DFT results

At the PBEsol on HSE06 geometries level, a Mg-site vacancy ($\mathrm{V_{Mg}}$) in MgO (magnesium oxide) [Fm-3m, #225] (charge +1, spin 3/2, about C2v symmetry, nucleus: Mg with 6 O at 2.01 to 2.23 Å, 2.23 Å from the atom with the most spin, mean of 3 alike) (remark: HSE06, which gave the structure, may spread the hole too far; the isotropic part lacks core polarization) shows an isotropic HFCC of magnesium-25 of 0.94 MHz and a b(²⁵Mg) = (A∥ − a)/2 of -0.17 MHz.